First-principles data

Al-substituted Hf site at the (-111) twin boundary of monoclinic-phase HfO2, substitution for Hf, distance to boundary plane 0.6 Å, q = -1, one solute atom every 1.32 nm²; DFT (r2SCAN) (remark: not checked against measurements; no finite-size charge correction; the two grains differ in potential); segregation energy relative to a substitutional site in bulk HfO2 (negative = favorable segregation) 0.00 eV